r²SCAN predicts that Si-site W at the 90° C-core Shockley partial in SiC (F-43m, #216) (Burgers vector 1/6⟨112⟩, line along ⟨110⟩, glide plane (111), core structure: glide set, with the double-period reconstruction, one defect per 12.3 Å of line) (remark: this method missed its lab check in Si) has a binding energy to the dislocation (positive if they attract, Fermi level at mid-gap, charge 0 at the core and +1 in the bulk) of 1.79 eV, a binding energy to the dislocation (positive if they attract, charge +2) of 0.79 eV, a binding energy to the dislocation (positive if they attract, charge +1) of 1.34 eV and a binding energy to the dislocation (positive if they attract, charge 0) of 2.31 eV. r²SCAN gives the Ga vacancy at the Ga core of the Lomer edge dislocation in GaAs (F-43m) (Burgers vector 1/2⟨110⟩, line along ⟨110⟩, glide plane (001), core structure: 5/7 ring, one defect per 16.0 Å of line) (remark: this method missed its lab check in Si; may be much too strong, as the cell's other dislocations add to the shear; the clean dislocation would itself be charged; includes the potential of a charged line, which depends on the cell; the crystal between the cell's cores is strongly sheared; a neighbour fills the vacancy at the core or in the bulk) a binding energy to the dislocation (positive if they attract, Fermi level 47% of the way up the gap, charge +3 at the core and -2 in the bulk) of 0.98 eV. dielectric-dependent r2SCAN hybrid on r2SCAN geometries gives Ga-site Zn at the 90° Sb-core Shockley partial in GaSb (F-43m, #216) (Burgers vector 1/6⟨112⟩, line along ⟨110⟩, glide plane (111), core structure: glide set, with the double-period reconstruction, one defect per 17.3 Å of line) (remark: the same calculation in r2SCAN missed its lab check in Si; includes the potential of a charged line, which depends on the cell; an electronic state is unsure) a binding energy to the dislocation (positive if they attract, charge -1) of 0.43 eV. r²SCAN gives He on an interstitial site at the 90° Lomer dislocation in Ge (Fd-3m, #227) (Burgers vector 1/2⟨110⟩, line along ⟨110⟩, glide plane (001), core structure: 5/7 ring, one defect per 16.1 Å of line) (remark: this method missed its lab check in Si; the clean dislocation would itself be charged; the crystal between the cell's cores is strongly sheared) a binding energy to the dislocation (positive if they attract, charge 0) of 0.56 eV. HSE06 on r2SCAN geometries predicts that interstitial Cu at the P core of the 30° Shockley partial in GaP (F-43m) (Burgers vector 1/6⟨112⟩, line along ⟨110⟩, glide plane (111), core structure: glide set, with its core atoms paired along the line, one defect per 15.4 Å of line) (remark: the same calculation in r2SCAN missed its lab check in Si; includes the potential of a charged line, which depends on the cell) has a binding energy to the dislocation (positive if they attract, Fermi level 0.36 eV above the valence band) of 0.03 eV and a binding energy to the dislocation (positive if they attract, Fermi level 1.34 eV above the valence band) of 1.83 eV. HSE06 on r2SCAN geometries predicts that N_O at a perfect a-type screw dislocation in the basal plane in ZnO (P63mc, #186) (Burgers vector 1/3⟨11-20⟩, line along ⟨11-20⟩, core structure: shuffle set, in the middle of a six-membered ring, one defect per 12.9 Å of line) (remark: the same calculation in r2SCAN missed its lab check in Si) has a binding energy to the dislocation (positive if they attract, charge 0) of 0.62 eV and a binding energy to the dislocation (positive if they attract, charge -1) of 0.16 eV. r²SCAN gives substitutional Pb on the Si site at a perfect 60° dislocation in Si (Fd-3m, #227) (Burgers vector 1/2⟨110⟩, line along ⟨110⟩, glide plane (111), core structure: glide set, with a 5/7 ring and its core atoms paired along the line, one defect per 15.4 Å of line) (remark: this method missed its lab check) a binding energy to the dislocation (positive if they attract, Fermi level 0.21 eV above the valence band) of 1.02 eV and a binding energy to the dislocation (positive if they attract, Fermi level 0.34 eV above the valence band) of 1.02 eV. r²SCAN gives Co on C's site at the 30° Shockley partial in C (Fd-3m) (Burgers vector 1/6⟨112⟩, line along ⟨110⟩, glide plane (111), core structure: glide set, with its core atoms paired along the line, one defect per 10.1 Å of line) (remark: this method missed its lab check in Si) a binding energy to the dislocation (positive if they attract, Fermi level at mid-gap, charge -1 at the core and 0 in the bulk) of 2.52 eV, a binding energy to the dislocation (positive if they attract, charge +1) of 1.55 eV, a binding energy to the dislocation (positive if they attract, charge 0) of 2.48 eV, a binding energy to the dislocation (positive if they attract, charge -1) of 3.29 eV and a binding energy to the dislocation (positive if they attract, charge -2) of 3.23 eV.